[SevenNet-0 (machine-learned potential)] V7Cr [P-4m2]: G_Hill = 40.36 GPa, aggregate Young's modulus Y (VRH) = 113.4 GPa, highest Γ-point phonon frequency of the simulation cell = 360.4 1/cm, mixing enthalpy (reference states: Cr and V, both in space group Pm-3n) = -54.20 meV/atom, Poisson's ratio (Voigt–Reuss–Hill average) = 0.405, longitudinal wave velocity of the polycrystalline aggregate = 6.293 km s⁻¹